amorphous SiO2 surface with 4.1 OH groups per nm², band of the Si-N stretch of N bonded to two C and Si (mixed with the skeletal bend at Si bonded to two C, N and O; skeletal bend at N bonded to two C and Si; one mode per cell) at the reacting site after the step O-H* + SiMe3(NC4H8) → O-SiMe2(NC4H8)* + CH4, 1.5 nm² cell by rev-vdW-DF2 (remark: one small patch, and a learned potential made the glass; the product may have lower forms) -> mean length of the stretching bonds 1.783 Å